| Crystal | System | Theory | Remark | Result |
|---|---|---|---|---|
| amorphous Ga-Zn oxide (Ga:Zn = 1:2) | O atom (bonded to 2 Ga and 2 Zn at 1.86 to 2.37 Å), defect-free, quenched sample 3 | r²SCAN | such values missed their lab check; a learned potential made the glass | ¹⁷O QCC (C_Q) 3.74 MHz; asymmetry parameter of the nuclear quadrupole interaction 0.86 |
| amorphous 2:3:1 indium-gallium-zinc oxide | O atom (bonded to 2 Ga and 1 Zn at 1.83 to 2.05 Å), defect-free, quenched sample 8 | r²SCAN | such values missed their lab check; a learned potential made the glass | ¹⁷O QCC (C_Q) 4.24 MHz; asymmetry parameter of the nuclear quadrupole interaction 0.26 |
| amorphous In-Ga-Zn oxide (In:Ga:Zn = 3:1:1) | O atom (bonded to 2 In and 1 Ga; 2.93 Å from the defect) at an O vacancy holding one H (charge +1; as H on metal; the missing O was bonded to 2 In and 1 Ga; nearest metals Ga at 1.8 Å, In at 2.1 Å, In at 2.6 Å, In at 3.2 Å and In at 3.7 Å) | HSE06 on r2SCAN geometries | such values missed their lab check; a learned potential made the glass | ¹⁷O QCC (C_Q) 6.13 MHz |
| amorphous Ga-Zn-O with Ga:Zn = 1:5 | O atom (bonded to 4 Zn; to 5 Zn without the defect; 2.20 Å from the defect) at an O vacancy holding two H (charge +2; as one H on metal and a hydroxyl; the missing O was bonded to 1 Ga and 3 Zn; nearest metals Ga at 1.7 Å, Zn at 2.1 Å, Zn at 2.1 Å, Zn at 2.3 Å and Zn at 3.4 Å) | r²SCAN | such values missed their lab check; a learned potential made the glass | ¹⁷O QCC (C_Q) -2.68 MHz; asymmetry parameter of the nuclear quadrupole interaction 0.69 |